| Crystal | Symmetry | Functional | Remark | ΔE_mix vs. P42/mnm TiS2 and P42/mnm VS2 [meV atom⁻¹] |
|---|---|---|---|---|
| TiVS4 | I41md | MACE-MPA-0 (machine-learned potential) | doubtful: the cell and its end members may not have kept one structure | 22.49 |